Simulation summary

pristine (111) facet of Rh, ordered monolayer of the phosphonic acid C8H19O3P (R-PO(OH)2 → RPO3* + H2, R = octyl), 3.22 molecules per nm², 1 per cell / optB88-vdW on rev-vdW-DF2 geometries (remark: not checked against measurements) / ΔE_rxn per molecule (vs uncoated surface + gas, negative if favourable): -1.71 eV